DFT results

Q: What does r2SCAN give for Cu1 Ni2 O4 in Fd-3m?
A: The ΔE for O2 release is 1.43 eV per molecule and the mass loss as O2 in the first decomposition step is 2.3 %.

Q: What does r2SCAN+U give for pre-perovskite PbTiO3 (remark: the crystal is unstable)?
A: The ΔE for O2 release is 5.53 eV per molecule.

Task: estimate the r2SCAN result for Ga1 Ni2 O4 in Fd-3m (remark: the crystal is unstable).
Answer: ΔE for O2 release 1.03 eV per molecule

Task: estimate the r2SCAN+U result for O9 Rb2 Ti4 in C2/m.
Answer: ΔE for O2 release 9.00 eV per molecule and mass loss as O2 in the first decomposition step 2.4 %

Q: What does r2SCAN give for Cd5 Hg1 O6 in C2/m (remark: the crystal is unstable)?
A: The ΔE for O2 release is 0.86 eV per molecule.

Task: estimate the r2SCAN+U result for Np1 O4 Rb2 in I4/mmm.
Answer: ΔE for O2 release 7.15 eV per molecule and mass loss as O2 in the first decomposition step 2.3 %

Q: What does r2SCAN give for HgZn3O4 in Pmn21 (remark: the crystal is unstable)?
A: The ΔE for O2 release is 0.75 eV per molecule.

Task: estimate the r2SCAN+U result for Al1 O5 Ti2 in Cmcm (remark: the crystal is unstable).
Answer: ΔE for O2 release 6.88 eV per molecule

Task: estimate the r2SCAN result for Mg2IrO4 in C2221 (remark: the crystal is unstable).
Answer: ΔE for O2 release 2.32 eV per molecule

Q: What does r2SCAN+U give for Nb1 O6 Ti1 Y1 in Pna21 (remark: the crystal is unstable)?
A: The ΔE for O2 release is 7.47 eV per molecule.

Task: estimate the r2SCAN+U result for Li1 O8 Ti2 V3 in R-3m (remark: the crystal is unstable).
Answer: ΔE for O2 release 6.14 eV per molecule